First-principles data

PBEsol ΔSCF on r²SCAN+rVV10 geometries gives a Si atom (in SiH; bonded to H, and to 3 Rh of the surface) of reacted SiH2I2 (split into SiH (on Rh), H (on Rh) and 2 × I (on Rh)) on bare Rh(111) slab (coverage 1.01 per nm²) (remark: not checked against measurements; other products may be lower) a Si 2p3/2 core-electron binding energy shift (ΔCEBE) from Si attached to 2 H and 2 I in an isolated SiH2I2 molecule after adding the work function of the surface without adsorbate of -3.45 eV.

HSE06 on r²SCAN geometries gives an In atom (bonded to 6 O; 3.97 Å from the defect) at an O vacancy holding one H (charge -1; as H on metal; the missing O was bonded to 2 In, 1 Ga and 1 Zn; nearest metals In at 1.5 Å, In at 1.8 Å, In at 2.6 Å, In at 2.8 Å and Ga at 3.4 Å) in amorphous phase of In-Ga-Zn-O with 2:3:1 cation stoichiometry (remark: such values missed their lab check, which had only other elements; a learned potential made the glass; metals trap two of the electrons, and in HSE06 such forms are almost never as stable as charge +1) a ¹¹⁵In quadrupolar coupling constant C_Q of 246 MHz.

scalar-relativistic ωB97M-V predicts that a single gas-phase pair of neutral Ca and Au atoms (lowest electronic state found, head-on collision, by centre-of-mass energy) (remark: not checked against measurements) has a distance of closest approach at 1 eV of 1.982 Å, a distance of closest approach at 3 eV of 1.858 Å, a distance of closest approach at 10 eV of 1.633 Å, a distance of closest approach at 30 eV of 1.382 Å, a distance of closest approach at 100 eV of 1.102 Å and a distance of closest approach at 300 eV of 0.863 Å.

HSE06 at r²SCAN's lattice predicts that a defect pair of interstitial C and interstitial C in C (Fd-3m) (charge +1, C2h symmetry) (remark: the defect has a further local mode, which wasn't calculated) has a mean distance from C to 3 C neighbours (for the other of the defect's two C) of 1.336 Å and a mean distance from C to 3 C neighbours (for one of the defect's two C) of 1.336 Å.

r²SCAN ΔSCF on r²SCAN+rVV10 geometries gives an F atom (bonded to Si of the surface) of reacted WF6 (split into F5W (on O) and F (on Si)) on amorphous SiO2 with 4.1 OH per nm² (coverage 0.69 per nm²) (remark: not checked against measurements; one small patch, and a learned potential made the glass; the surface is metastable, as it has a lower form; other products may be lower) a F 1s BE shift (reference: F attached to W in WF6 vapor) of -0.86 eV, a F 1s initial-state shift vs. W-bound F in WF6(g) of -0.84 eV and a final-state effect on the F 1s core-electron binding energy shift from F bonded to W in gaseous WF6 of -0.02 eV.

optB88-vdW//rev-vdW-DF2 gives the (103) Al3 Nb1 surface (I4/mmm) (outer planes as cut: Al/Nb/Al/Al at depths of 0.0/0.6/1.2/1.7 Å, axes: 3.8 × 3.8 × 8.6 Å) (remark: not checked against measurements) a work function φ of 4.50 eV.

r²SCAN on r²SCAN+rVV10 geometries predicts that the reaction B-N + HF → B-F + H-N of one molecule with one B-N bond in sp²-bonded amorphous BN (at one 1.42 Å bond picked as typical, with the attacked B bonded to 3 N, and the leaving N to 3 B at angles of 102° and 115° to the bond) (remark: the same calculation in r2SCAN+rVV10 missed its lab check on reaction energies; the glass is a bond-switching model; the molecule splits at another bond first; the attacked bond doesn't fully break) has an E(product) − E(empty glass) − E(free molecule) of -0.66 eV.

ωB97X-D3(BJ) gives gaseous IrO(OH)⁺ (doublet, cation of: hydroxooxoiridium) a distance from the Ir centre to the nearest ligand O atom of 1.622 Å, a longest centre–ligand distance r_max(Ir–O) of 1.761 Å and an angle between two Ir–O bonds of 179 deg.

r²SCAN+rVV10 gives a free-standing HfO2 slab (parent phase: polar orthorhombic Pca21, orientation: (001), cation layers: 6) (polar axis c, with 1 × (F⁻ added on the positive face and O replaced by F on the negative face) per 26 Å² cell) (remark: not checked against measurements; the k-mesh can miss a band edge) an ionisation potential at the positive polar surface of 6.41 eV, an ionization potential (IP) of the negative polar face of 7.39 eV, an electron affinity of the positive polar surface of 2.42 eV, an electron affinity (negative polarization face) of 3.39 eV and a calculated energy band gap (counting any surface states) of 4.00 eV.

ωB97M-V//ωB97X-D3(BJ) predicts that gaseous LuOF (name: fluorooxolutetium) has an O 2p character of the vertically ionized orbital of 85 %, a fraction of the vertically ionized orbital outside the occupied free-atom shells of 6 % and a √⟨r²⟩ of the orbital emptied upon vertical ionization of 1.2 Å.

PBE0-D3(BJ)//ωB97X-D3(BJ) predicts that the gas-phase ligand exchange IrF6 + SiCl4 → IrClF5 + SiCl3F (remark: not checked against measurements; strong spin-orbit coupling is left out) has a ΔH_rxn at 298 K of -84.2 kJ/mol.

ωB97M-V//ωB97X-D3(BJ) predicts that the dissociation of RuBr2(CO)2⁻ into RuBr(CO)2⁻ and Br in the gas phase (remark: not checked against measurements) has a D(0 K) of 3.01 eV.

HSE06 ΔSCF on r²SCAN+rVV10 geometries predicts that an O atom (in C2H4O2; bonded to H and C) of reacted acetic acid (inserted into a surface Si-Si bond) on F–Si(100)(2×1) with one Si–F bond per dimer atom (coverage 0.85 per nm²) (remark: not checked against measurements; other products may be lower) has an O 1s core-electron binding energy shift (ΔCEBE) relative to the O with bonded neighbours H and C in AcOH vapour of -0.96 eV.

HSE06-D3(BJ)//r²SCAN+rVV10 gives the reaction Hf(NMe2)2* + 2 F* → Hf vacancy + HfF2(NMe2)2(g) at a top Hf atom (originally bonded to 6 F) on amorphous HfF4 (1.39 nm² cell) (remark: not checked against measurements; one site of one small amorphous model) an E_des(etch product) of 3.04 eV.

rev-vdW-DF2 on r²SCAN+rVV10 geometries gives the reaction Al-O + H2O → Al-OH + H-O of one molecule with one Al-O bond in vitreous Al2SiO5 (at one 1.8 Å bond picked as typical, with the attacked Al bonded to 4 O, and the leaving O to 3 Al at angles of 123° and 127° to the bond) (remark: not checked against measurements; a learned potential made the glass; other bonds change too; the search is unsure in glasses with a metal) an energy of the pre-reaction complex relative to the gas-phase molecule and the bare glass of 0.87 eV.

hybrid DFT (HSE06) predicts that N vacancy close to the Si(001)/Si2N2O interface (0.7 Å into the amorphous Si2N2O from interface 2, at a site bonded to 3 Si, Fermi level at the VBM of Si, against N2 molecules) (remark: one site in one model; the defect moves or rebonds away from this site; not checked against measurements) has a defect formation energy in charge state +1 of 0.61 eV, a defect formation energy in charge state 0 of 1.92 eV and a defect formation energy in charge state -1 of 2.92 eV.